Computed values

Crystal & Space group & Theory & Remark & Mixing enthalpy with respect to I4/mmm Ni$_5$AlSe$_2$ and I4/mmm Ni$_5$AlS$_2$ [meV per atom] \\
\hline
ordered Ni$_5$AlSe$_{0.5}$S$_{1.5}$ & Amm2 & LDA & doubtful: it includes the strain energy of another functional's geometry & -1.412 \\